Calculated properties

Task: estimate the r²SCAN result for orthorhombic W13Ta3 (space group Amm2).
Answer: Ta 5d partial density of states at the Fermi level per eV per Ta atom 0.30 and W 5d partial density of states at the Fermi level per eV per W atom 0.26

Q: What does r²SCAN give for monoclinic Sn2Zn3Sr (space group C2/m)?
A: The cell volume per atom is 23.6 Å³ per atom.

Q: What does r2SCAN+U give for trigonal IrCoZnO6 (space group P-31c)?
A: The product of resistivity and electron mean free path along the least favourable axis is 59.5 ×10⁻¹⁶ Ω m².

Q: What does r²SCAN give for orthorhombic MnCr2Mo3B4 (space group Amm2) (remark: metallic, and in good metals electrons carry most of the heat)?
A: The ratio of bulk modulus to shear modulus is 1.38, the longitudinal wave velocity is 8.19 km/s, the v_t is 4.97 km/s, the average sound velocity is 5.49 km/s, the T_D is 754 K and the minimal lattice thermal conductivity (k_min) is 2.1 W m-1 K-1.

Q: What does r²SCAN give for tetragonal Zn6K2O7 (space group P4_2/mnm)?
A: The ΔH_f is -1.60 eV atom⁻¹.

Q: What does r²SCAN give for LaIrIn4Ga (space group P4/mmm)?
A: The Fermi-level density of states is 0.32 per eV per atom.

Task: estimate the r²SCAN result for hexagonal In3Ir2La3 (space group P-62m).
Answer: mean atoms-in-molecules (AIM) charge on La 1.40 e, mean atoms-in-molecules (AIM) charge on Ir -1.59 e and mean atoms-in-molecules (AIM) charge on In -0.34 e

Q: What does r²SCAN give for rhombohedral ZnLiF3 (space group R3c)?
A: The ratio of bulk modulus to shear modulus is 2.12, the longitudinal wave velocity is 5.60 km/s, the v_t is 3.01 km/s, the average sound velocity is 3.36 km/s, the T_D is 462 K and the minimal lattice thermal conductivity (k_min) is 1.4 W m-1 K-1.

Task: estimate the r2SCAN shifted to the HSE06 gap result for tetragonal CrLi3O4Cl (space group P4/nmm).
Answer: refractive index for 589 nm light polarised normal to the c axis 2.01 and refractive index along the c axis at 589 nm 2.07

Q: What does r²SCAN give for tetragonal FeV8 (space group I4/mmm)?
A: The bare intraband plasma frequency ħω_p is 5.41 eV, the minimum unscreened plasma energy over polarizations is 4.79 eV, the lowest plasmon energy ħω_pl is 10.56 eV, the Q_LSP (−ε′/ε″) at 633 nm is 0.02, the solar absorptance of an opaque sample is 36 % and the visible light transmittance of a 10 nm film is 18 %.

Q: What does r2SCAN+rVV10 give for tetragonal Ga2SiTe (space group I-42d)?
A: The elastic stiffness C11 is 92.3 GPa, the elastic stiffness C12 is 43.1 GPa, the elastic stiffness C13 is 42.1 GPa, the elastic stiffness C33 is 96.0 GPa, the elastic stiffness C44 is 44.9 GPa and the elastic stiffness C66 is 44.8 GPa.

Task: estimate the HSE result for rhombohedral RhYSr3O6 (space group R-3c).
Answer: calculated minimum direct band gap 4.16 eV and bandgap calculated with spin–orbit coupling (SOC) 4.07 eV